First-principles data

* 4H-SiC, Ga_Si–F_i, 4H polytype, charge -1, spin 1/2, on the hexagonal site of Si, about C1 symmetry, nucleus: Si with 1 F at 1.79 Å and 4 C at 1.89 to 1.94 Å, 1.89 Å from the atom with the most spin: hybrid DFT (HSE06) (remark: this charge is never the stable one) site spin magnetisation (Voronoi-cell integration) -0.007 electrons, s-projected spin magnetization within the atom's PAW sphere -0.003 electrons, integrated p spin density inside the atomic PAW sphere -0.007 electrons, atomic d spin population ρd (PAW sphere) 0.001 electrons
* monoclinic HfO2 [P21/c], Mg on Hf's site next to Ti on Hf's site, charge -1, spin 1/2, about C1 symmetry, nucleus: Ti with 7 O at 1.78 to 2.40 Å, part of the defect, 4.2 Å from the atom with the most spin: r²SCAN on HSE06 geometries (remark: this charge is never the stable one) site spin magnetisation (Voronoi-cell integration) -0.001 electrons